Ge(100)-(2×1) passivated with one H per dimer atom, in which 1.6 H/nm² have been swapped for F, 1.28 nm² surface cell by HSE06//r2SCAN+rVV10 (remark: r2SCAN+rVV10 missed its lab check on level shifts) → vacuum-level shift ΔE_vac from the unmodified surface, with the slab-interior potential as reference 0.62 eV
amorphous Al2O3 with F (rearranged, 5.4 O replaced per nm², 2 F added per O removed), 1.11 nm² surface cell by r2SCAN+rVV10 (remark: a rebuilt layer, which a real surface needn't reach; one patch of a glass that a learned potential made) → vacuum-level shift ΔE_vac from the unmodified surface, with the slab-interior potential as reference -0.62 eV
reconstructed SrO-terminated tetragonal SrTiO3(001) after hydroxylation, with bridging OH on two Sr and lattice OH, carrying 0.8 adsorbed HCl per nm², 1.21 nm² surface cell by HSE06//r2SCAN+rVV10 (remark: a rebuilt layer, which a real surface needn't reach) → vacuum-level shift ΔE_vac from the unmodified surface, with the slab-interior potential as reference 0.53 eV